Simulation summary

r²SCAN gives TcPt3O6 [Cmmm] (+3% biaxial strain in the (010) plane) an a-axis lattice constant of 6.946 Å, a b-axis length of 9.559 Å, a c of 3.529 Å, a crystallographic density Dx of 11.04 g/cc, a nearest-neighbor distance averaged over all atoms of 2.038 Å and a minimum first-shell distance around O of 1.999 Å.
r²SCAN predicts that Ni3CoFe [R3m, No. 160] has an a-axis lattice constant of 2.476 Å, a c of 30.56 Å, a crystallographic density Dx of 8.930 g/cc, a nearest-neighbor distance averaged over all atoms of 2.471 Å, a minimum first-shell distance around Ni of 2.465 Å and a longest Ni–X distance (X = first-shell neighbor) of 2.507 Å.